{"formula": "Bi2Te3", "sg": "R-3m", "case": "sheet, 1 layer", "experiment": "Bi2Te3 (R-3m): ionisation energy = 5.3 eV (photoemission threshold)", "xc": "HSEsol", "valence band maximum below the vacuum level [eV]": 5.8}
{"formula": "ordered Mg0.2Zn0.8Te", "sg": "R3m", "xc": "PET-OMAD-S (machine-learned potential)", "Voigt–Reuss–Hill shear modulus [GPa]": 19.63, "Young's modulus (Voigt–Reuss–Hill average) [GPa]": 51.46, "single-crystal elastic constant C11 [GPa]": 76.15, "single-crystal elastic constant C12 [GPa]": 31.84, "single-crystal elastic constant C13 [GPa]": 27.13, "single-crystal elastic constant C33 [GPa]": 83.12}
{"formula": "Zn2PBr", "sg": "P3m1", "xc": "r2SCAN+D4+SOC", "calculated energy gap [eV]": 0.2}
{"formula": "ordered RuP0.5As0.5(010)", "sg": "Pmn21", "case": "11.2 Å film", "xc": "WC", "average DOS within approximately ±0.2 eV of the Fermi level [states/eV per atom]": 0.807}
{"formula": "B4N2PAs(11-20)", "sg": "P3m1", "case": "5.9 Å film", "xc": "r²SCAN", "remark": "doubtful: the cells may differ in a second way, such as a distortion that only some of them made, so their differences needn't come from the stated change", "valence band maximum below the vacuum level [eV]": 5.5}
{"formula": "zinc-blende TlBi(110)", "case": "4.8 Å film", "xc": "r2SCAN+SOC", "conduction band minimum below the vacuum level [eV]": 4.0}
{"formula": "TiIrSi2(001)", "sg": "P21/m", "case": "18.1 Å film", "xc": "PET-OMat-S (machine-learned potential)", "γ_surf [J m-2]": 1.8}
{"formula": "VSnS4", "sg": "C2/m", "xc": "PBE+D3(BJ)", "average DOS within approximately ±0.2 eV of the Fermi level [states/eV per atom]": 0.437, "spin polarization near EF [%]": 58.82, "largest on-site spin moment [μ_B]": 0.781}
{"formula": "alpha-tellurium monoiodide", "sg": "P-1", "case": "two-dimensional crystal, 2 layers", "xc": "PBE0@PBE", "valence band maximum below the vacuum level [eV]": 6.2}
{"formula": "calcite-type gallium borate", "case": "neutral Ga vacancy (V_{Ga}), 40-atom cell, from the pure elements", "xc": "r²SCAN", "formation energy E_f [eV]": 11.0}
{"formula": "InGa2AlP4", "sg": "C2", "xc": "r²SCAN", "lattice parameter a [angstrom]": 7.869, "lattice parameter b [angstrom]": 11.17, "c [angstrom]": 3.932, "density [g cm⁻³]": 3.892, "average distance from each atom to its closest neighbor [angstrom]": 2.384, "average distance from In to its 4 nearest neighbors [angstrom]": 2.499}
{"formula": "LaOBiTe2", "sg": "P4/nmm", "xc": "GGA-PBEsol", "formation energy per atom [eV/atom]": -1.6}
{"formula": "Tl2PbSnTe4", "case": "(100) film, about 7 Å thick ({0001} on the underlying hexagonal axes), with Cs for the outermost Tl", "xc": "GGA-PBEsol", "average DOS within approximately ±0.2 eV of the Fermi level [states/eV per atom]": 0.711}
{"formula": "orthorhombic barium chloride(001)", "case": "18.7 Å film", "xc": "GGA-PBEsol", "γ_surf [J m-2]": 0.3}
{"formula": "In2GaAlSb4(010)", "sg": "Cm", "case": "9.1 Å film", "xc": "PW91", "conduction band minimum below the vacuum level [eV]": 3.7}
{"formula": "In6Ga4P6SbAs3", "sg": "Pm", "xc": "HSE", "remark": "doubtful: it includes the strain energy of another functional's geometry", "mixing enthalpy with respect to Cm In3Ga2P3As2 and Cm In3Ga2P3Sb2 [meV per atom]": -0.856}